DFT results

Crystal, Space group, Functional, Formation energy [eV per atom]
CaNi5, Cmcm, r²SCAN, -0.01
cubic Cs2B6H6, Fm-3m, r²SCAN, -0.37
orthorhombic ZnK2Si, Cmcm, r²SCAN, -0.10
orthorhombic Nb2CdHgO7, Ima2, r²SCAN, -2.19